Crystal & Space group & System & Functional & Remark & Result \\
\hline
monoclinic hafnium oxide & - & carbon substitutional on oxygen (C$_{O}$), on O bonded to 3 Hf at 2.08 Å on average, magnetization 0 μB per cell at charge +4 and 1 μB per cell at charge +3, not the lowest-energy form at charge +4 & HISS & it has rearranged away from the named sites; such values missed their lab check & FWHM at 0 K of the luminescence from electron capture by a centre of charge +4 0.58 eV \\
C$_{96}$H$_{54}$ model of a-C:H at 36 at% H & - & one Xe atom, at the barrier top, within the 21-membered carbon ring at a single cell's bottleneck, centred 1.62 Å from the nearest atom of the undeformed glass, tightest contact 2.14 Å from Xe to H & r²SCAN+rVV10 & the glass is a bond-switching model & rigid-host harmonic ω$_{max}$ of the guest 200 cm^-1; 2nd highest harmonic normal-mode frequency of the gas species with the glass network fixed 110 cm^-1 \\
ruthenium (Ru) & P6$_{3}$/mmc, no. 194 & pair of substitutional titanium (replacing ruthenium) and interstitial carbon atoms, 96-site supercell, pair separation 4.52 Å, 1 common host neighbor, C coordinated by 6 Ru & DFT (r2SCAN) & not checked against measurements; may not be converged with the k-mesh & binding energy E$_{b}$ (positive values indicate an attractive interaction) 0.050 eV \\
4H-silicon carbide & - & oxygen substitutional on carbon (O$_{C}$), 4H polytype, charge +1, spin 1/2, on the hexagonal site of C, about Cs symmetry, nucleus: C with 4 Si at 1.85 to 1.88 Å, 1.85 Å from the atom with the most spin & hybrid DFT (HSE06) & - & ¹³C Fermi contact term a 2.29 MHz; b(¹³C) (where A∥ = a + 2b) 3.37 MHz; atomic spin population (Voronoi partitioning) 0.037 electrons; p contribution to the site's PAW-sphere spin magnetisation 0.008 electrons \\
β-ZrF4(100) with one added ZrF4 unit & - & reaction Zr(NH3)2* + 4 F* → ZrF4(NH3)2(g) at the added Zr atom (originally bonded to 6 F), 1.54 nm² cell & r²SCAN+rVV10 & not checked against measurements & etch product desorption energy 3.27 eV \\
β-Si3N4(0001) with 6.0 NH2 and 6.0 NH per nm² & - & Cl atom (in Cl3Hf; bonded to Hf; accepting an H bond from N; one of 2 alike) of the adsorbed product of the step N-H* + HfCl4 → N-HfCl3* + HCl, coverage 0.67 per nm² & HSE06 ΔSCF on r²SCAN+rVV10 geometries & its lab check passed, but had no case like this; the product may have lower forms & Cl 2p3/2 XPS peak position on a binding-energy scale zeroed at the adsorbate-free surface's vacuum level and calibrated with one measured line 201.57 eV \\
gas-phase reaction BH2(nPr) → BH3 + propene & - & - & transition-state theory on ωB97M(2)//ωB97M-V & not checked against measurements; the saddle lies below the separated products & lg(k∞/s⁻¹) at T = 200 °C 3.0; lg(k∞/s⁻¹) at T = 300 °C 4.9; lg(k∞/s⁻¹) at T = 400 °C 6.1 \\
gas-phase reaction SiI2(CH3)2 → SiI2CH3 + CH3 & - & - & ωB97M(2)//PBE0-D3(BJ) & not checked against measurements & enthalpy of reaction at 298 K 377.3 kJ mol⁻¹ \\